DFT results

formula & system & functional & remark & result \\
\hline
the reaction Cu(P(CH3)3)(Cp)* → Cu(P(CH3)3)* + (Cp)* on Al-terminated θ-CuAl2(001) precovered with 6.6 CH3 per nm² & 1.83 nm² cell & harmonic transition-state theory on optB88-vdW//rev-vdW-DF2 & the same calculation in rev-vdW-DF2 missed its lab check on clean surfaces' barriers; the saddle has no imaginary mode on a rigid slab; the surface itself rearranges; the layer rearranges into a higher form than its reference, and a lower one may exist; may be too fast, as any rise to the separated fragments isn't counted & log10 of the reaction probability per collision from the gas (300 °C, if the layer doesn't block it) -4.9 \\
(001) face of silicon (2×1 structure, rest of the surface covered with H) & band of the Ge-B stretch of BH2 bonded to Ge and Si (mixed with the wag of BH2 bonded to Ge and Si; bend of SiH bonded to B and two Si; the higher in wavenumber of 2 such; one mode per cell) at the reacting site after the step BH3(g) → BH2* + H* (at the two atoms of one dimer (bare Si and bare Ge)), cell area 2.4 nm² & rev-vdW-DF2 & other bonds also changed, which the equation doesn't show; the product may have lower forms & harmonic wavenumber 587 cm-1 \\
ZrO$_2$(001) (monoclinic, hydroxylated, 7.5 bridging OH/nm²) & band of the symmetric Mo-O stretch of O bonded to Mo and two Zr (mixed with the skeletal bend at Zr bonded to seven O; skeletal bend at Zr bonded to six O; one mode per cell) at the reacting site after the step O-H* + MoO2Cl2 → O-MoO2Cl* + HCl, cell area 1.1 nm² & PBEsol & such values missed their lab check in r2SCAN+rVV10; the product may have lower forms; less sure, as it couples to atoms that were held & harmonic wavenumber 628 cm-1 \\
platinum interstitial in hydrogenated SiCN glass, 39 at.% hydrogen & Fermi energy at midgap & DD-PBE0 on r2SCAN geometries & not checked against measurements; the glass is a bond-switching model & most stable charge state 0.00 e \\
pristine Cu(111) & one impact of a neutral 5 eV Cl atom, perpendicular impact on a slab at 0 K, lateral offsets of 0.71 and 1.90 Å from two uppermost Cu atoms, depth positive below the highest host atom and negative above & r2SCAN molecular dynamics & one trajectory, not a mean & depth of the projectile (at 70.9 fs) -1.79 Å; depth of the projectile (at 87.8 fs) -2.17 Å; depth of the projectile (at 166.3 fs) -2.34 Å; depth of the projectile (at 261.7 fs) -1.81 Å; depth of the projectile (at 382.4 fs) -1.77 Å; depth of the projectile (at 495.4 fs) -2.37 Å \\
wurtzite GaN with 33.3% Lu on the cation sublattice & (0001) film, -3% biaxial strain, Ga$_{32}$Lu$_{16}$N$_{48}$ SQS cell, homogeneous polarization switching via the h-BN-like structure & r2SCAN & not checked against measurements & switching barrier 466.5 meV per formula unit; energy of the reversed state relative to the start, with the dopants left in place 2.9 meV per formula unit; spontaneous polarization (half the charge switched along c) 125.7 μC/cm² \\
encounter complex of TiF$_4$ and CH$_3$C(O)OH in the gas-phase protolysis yielding Ti(CH$_3$C(O)O)F$_3$ and HF & S = 0 & PBE0-D3(BJ)//ωB97X-D3(BJ) & not checked against measurements & enthalpy at 298 K relative to the separated reactants -65.8 kJ/mol \\
RhAl(110)/w-ZnO(0001)/RhAl(110) heterostructure under short-circuit boundary conditions & 8-cation-layer film, RhAl electrodes (CsCl structure) strained to the film's lattice, monodomain, sharp interfaces & RPBE on r2SCAN+rVV10 geometries & not checked against measurements; the electrode is strained by up to 6.0%; carriers spilled into the film in r2SCAN+rVV10, so barriers and fields reflect a pinned band edge, not the interface & out-of-plane electric field in the film (negative if it opposes the polarization) 6.0 MV/cm \\
gaseous YCl3(thf)⁻ & doublet, anion of: trichloro(tetrahydrofuran)yttrium & ωB97X-D3(BJ) & - & highest Hirshfeld spin population on one Cl atom 0.02; Hirshfeld spin population on the tetrahydrofuran ligand 0.11 \\
tetragonal P42/nmc Hf$_{0.75}$Zr$_{0.25}$O$_2$ with Ge substituting 6.25% of the cations & stress-free, Hf$_{23}$Zr$_7$Ge$_2$O$_{64}$ SQS supercell, one configuration & PBEsol & the same calculation in r2SCAN+rVV10 missed its lab check & energy relative to the polar Pca21 phase 12.0 meV per formula unit \\
Sc,Mo-codoped polar orthorhombic Hf$_{0.5}$Zr$_{0.5}$O$_2$ (Pca2₁) with 12.5% Sc and 6.25% Mo on the cation sites & stress-free, Hf$_{13}$Zr$_{13}$Sc$_4$Mo$_2$O$_{64}$ SQS supercell, one configuration & LDA & - & mean static permittivity (at fixed strain) 24.4; static permittivity along the long axis a (at fixed strain) 20.8; static permittivity along b (at fixed strain) 26.7; static permittivity along the polar axis c (at fixed strain) 25.6 \\
aqueous-phase oxidation of the Ge-Ge bond of GeH$_2$(OH)-GeH$_3$ (Ge cluster model) by H$_2$O$_2$ + NH$_3$ & microsolvated by 3 additional waters, 1 M etchant with its components preassociated, oxidation in a single step & ωB97M-V/C-PCM//B3LYP-D4 & this method missed its lab check; the change with temperature is unreliable; ωB97M-V's barriers for Ge and SiGe are far above those from measured etch rates & log10 of the Eyring rate per bond in s⁻¹ (80 °C, 1 mol/L of preassociated etchant) -4.8 \\
V_O in amorphous In-Ga-Zn-O (In:Ga:Zn = 5:1:6 at. ratio) & sample size 25 (sites that can act as electron traps), Fermi level at E$_C$ & HSE06 (relaxed in HSE06) & a learned potential made the glass; not checked against measurements & share of sites whose stable charge is +2 68 %; share of sites whose stable charge is 0 32 % \\
A-type lanthanum oxide & pair made of a missing La atom and a Si atom occupying a La lattice site (VLa–SiLa), defect charge -2, near-Cs geometry, strictly C1 & r2SCAN & - & mean distance from Si to 4 O neighbours (for the defect's Si) 1.656 Å; net spin moment 0 μB \\
reaction SiI* → I* + Si* on Si/Ti-terminated Ti5Si3(0001) & - & r2SCAN+rVV10//rev-vdW-DF2 & the same calculation in rev-vdW-DF2 missed its lab check; run without spin, with rev-vdW-DF2's change with spin added; the program warned about an electronic state; the saddle is mainly another motion than the bond's breaking & activation barrier from the adsorbed reactant 0.61 eV \\
amorphous In-Ga-Zn oxide (In:Ga:Zn = 1:4:1) & O atom (bonded to 2 Ga and 1 Zn; 2.69 Å from the defect) at an O vacancy holding two H (charge 0; as two H on metals; the missing O was bonded to 3 Ga and 1 Zn; nearest metals Ga at 1.7 Å, Ga at 2.0 Å, Ga at 2.4 Å, Zn at 2.7 Å and Ga at 3.5 Å) & HSE06 on r2SCAN geometries & such values missed their lab check; a learned potential made the glass & quadrupole coupling C_Q of ¹⁷O 5.06 MHz \\